compound & system & functional & remark & result \\
\hline
hydroxylated monoclinic HfO2(-111) surface (2.3 terminal OH/nm², 2.3 bridging OH/nm²) & Si atom (bonded to H and 3 N) of intact adsorbed SiH(NMe2)3, coverage 0.76 per nm² & r²SCAN ΔSCF on r²SCAN+rVV10 geometries & not checked against measurements & core-level Si 2p3/2 binding-energy shift (relative to Si bonded to H and 3 N in gaseous SiH(NMe2)3) 0.37 eV; initial-state part of the Si 2p3/2 shift (relative to Si bonded to H and 3 N in gaseous SiH(NMe2)3) 1.36 eV; final-state (screening) part of the Si 2p3/2 shift (relative to Si bonded to H and 3 N in gaseous SiH(NMe2)3) -0.99 eV \\
single copper adatom on a pseudomorphic zinc monolayer on copper (100) & - & r²SCAN+rVV10 & this method missed its lab check on metal adatoms; the added element's arrangement is assumed & energy of adsorption from the free atom (negative for stable adsorption) -3.229 eV \\
fragmentation of gaseous SnCl(NH2)2 into SnCl(NH2) and NH2⁻ upon electron capture & - & CCSD(T)//ωB97X-D3(BJ) & not checked against measurements & 0 K thermochemical threshold energy 0.43 eV \\
sublimation 1/2 Rh2(C5HF6N2)4(MeCN)2(s) → RhC12F12H5N5(g) (C5HF6N2 has SMILES FC(F)(F)c1cc(C(F)(F)F)[n-]n1) & molecular crystal, space group P-1, 1 formula unit per primitive cell & PBE0-D4//rev-vdW-DF2 & the same calculation in rev-vdW-DF2 missed its lab check on differences between like compounds & electronic sublimation energy (no vibrational corrections) 345.1 kJ/mol; subl. enthalpy (298 K, ΔE_static − 2RT approximation) 340.1 kJ/mol \\
GaN(0001) surface with hydrogen adatoms & reaction H* + H* → H2(g) (recombinative desorption) at two neighbouring top atoms (Ga-H and Ga-H), H on three top atoms in four, 1.05 nm² cell & transition-state theory on r²SCAN+rVV10 & this method missed its lab check on barriers & log10(k/s⁻¹) at 700 °C 1.3; log10(k/s⁻¹) at 900 °C 3.6; log10(k/s⁻¹) at 1100 °C 5.2 \\
low-density a-InGaZnO4 (ρ = 4.75 g/cm³) & In atom (bonded to 5 O at 2.08 to 2.24 Å), defect-free, quenched sample 6 & LAK on r²SCAN geometries & such values missed their lab check, which had only other elements; a learned potential made the glass & QCC C_Q for In-115 140 MHz \\
dehydrated amorphous SiO2 with strained, exposed Si sites and 1.4 free OH/nm² & surface O atom (bonded to Si, and to B of the adsorbate; 0.9 Å below the adsorbate-free surface's top heavy atom) beside reacted BCl3 (split into BCl2 (on O) and Cl (on Si)), coverage 0.69 per nm² & r²SCAN on r²SCAN+rVV10 geometries & one small patch, and a learned potential made the glass; the surface is metastable, as it has a lower form; other products may be lower & Bader effective charge of oxygen in the ground state -1.60 e; Bader charge of O with the core hole (hole charge included) -0.91 e \\
octafluorocyclobutane adsorbed on Ru(0001), with a full layer of H in fcc hollows & coverage 0.99 per nm², intact & r²SCAN+rVV10 & - & Bader charge on the adsorbate (net, positive for electron loss) -0.05 e; adsorbate-induced work-function shift, Δφ -0.09 eV \\
otherwise H-saturated Si(001)(2×1) containing rebonded SB steps & reaction GeH3CH3(g) → GeH2CH3* + H* (dissociative adsorption) at two neighbouring rebonded atoms at a step's foot (bare Si and bare Si), 4.73 nm² cell & r²SCAN+rVV10 & - & R(Ge-Si) in the transition-state geometry, new bond 3.45 Å; R(H-Si) in the transition-state geometry, new bond 1.71 Å; d(Ge–H) at the TS (bond cleaved) 1.70 Å; lower bound on the imaginary vibrational wavenumber of the transition state 43 cm-1 \\
amorphous AlOF model & reaction Al* + 3 F* + 2 C2H6(g) → Al vacancy + AlF(C2H5)2(g) + 2 HF(g) at a top Al atom (originally bonded to 4 F and 2 O), in a rebuilt form of the surface, 1.39 nm² cell & rev-vdW-DF2//r²SCAN+rVV10 & r2SCAN+rVV10 missed its lab check on which materials etch; one site of one small amorphous model & energy of the overall reaction per atom removed 8.48 eV \\
(100)-oriented 180° domain boundary in polar orthorhombic Hf0.5Zr0.5O2, space group Pca2_1 & with the tetragonal pattern reversed and the polar layers in register, cations ordered in planes that alternate along a & LDA on r²SCAN+rVV10 geometries & not checked against measurements & domain wall energy density 242 mJ/m²; domain-wall migration barrier for a one-step move of the whole wall, oxygen crossing the cation plane 53.9 mJ/m² \\
Al0.67Sc0.33N in the flat-layer P6_3/mmc-type hexagonal structure (planarity imposed), 16.7% of cation sites occupied by La & stress-free, one quasi-random Al24Sc16La8N48 cell & r2SCAN meta-GGA & not checked against measurements & lattice parameter a 3.621 Å; lattice constant c 4.524 Å \\
gas-phase reaction IrCp(CO)(PEt3) → IrCp(CO) + PEt3 & - & ωB97M(2)//PBE0-D3(BJ) & not checked against measurements; a ground state's spin is unsure & BDE at 298 K 335.4 kJ/mol \\
hydroxylated rutile SnO2(110) with 4.7 terminal and 4.7 bridging OH groups per nm² & reaction O-InMe2* + H2O → O-InMe(OH)* + CH4 (co-reactant's ligand exchange; following O-H* + InMe3 → O-InMe2* + CH4; the grafted In is bonded to one O and one OH of the surface), 1.29 nm² cell & RPBE//r²SCAN+rVV10 & not checked against measurements; sensitive to the slab's thickness & ΔE_ads before reaction (negative if bound) -0.30 eV; reaction energy from separated reactants to separated products -0.90 eV; energy of reaction from isolated reactants to adsorbed products, before any product desorbs -0.82 eV; energy of desorption of the gaseous product -0.08 eV \\
H interstitial in 5:1:6 (In:Ga:Zn) amorphous In-Ga-Zn oxide & - & r2SCAN meta-GGA & a learned potential made the glass; not checked against measurements; the RPA puts such levels lower in energy & SD over sites of the (+1/-1) CTL (hydridic H only at q = -1) 0.15 eV \\
hydroxylated α-Al2O3(0001) slab bearing 15.3 bridging OH per square nanometer of surface & band of the rock of CH3 bonded to N (mixed with the bend of OH bonded to two Al; the 2nd highest in wavenumber of 3 such; 2 modes per cell) at the reacting site after the step O-H* + SiMe2(NMe2)2 → O-SiMe2(NMe2)* + HNMe2, 1.4 nm² cell & r²SCAN+rVV10 & not checked against measurements; the product may have lower forms & IR band intensity per simulation cell (electric field along the surface normal) 2.6 km/mol \\